DFT results

We ran r²SCAN on K$_4$NaAg$_3$O$_4$ (space group #121) and found that its mean atomic volume is 16.9 Å³/atom.

We ran HSE12 on YHgGa2Al (space group F222) and found that its mean atomic volume is 20.0 Å³/atom.

When ZrAs2O6F2 (space group P-3m1) (at 4 GPa) is calculated with LDA, the mean atomic volume is 11.9 Å³/atom.

When Ta2V3Mn (space group R-3m) is calculated with HISS, the mean atomic volume is 14.2 Å³/atom.

When Ba$_2$MgV$_2$O$_8$ (space group #166) is calculated with PBEsol, the mean atomic volume is 14.3 Å³/atom.

When Hf$_2$TiS$_3$Se$_2$Te (space group #8) is calculated with rVV10, the mean atomic volume is 24.4 Å³/atom.

We ran r²SCAN on RbScCdBr6 (space group P312) and found that its mean atomic volume is 36.5 Å³/atom.

When VWAuPt (space group #47) is calculated with PBEsol, the mean atomic volume is 14.9 Å³/atom.